Computed values

We ran DD-RSH-CAM on Agᵢ in rhombohedral AlF₃ and found that its distance from the Ag atom to its nearest neighbour, F (charge +3) is 2.00 Å, its distance from the Ag atom to its nearest neighbour, F (charge +2) is 2.07 Å, its distance from the Ag atom to its nearest neighbour, F (charge +1) is 2.30 Å and its distance from the Ag atom to its nearest neighbour, F (charge 0) is 2.43 Å.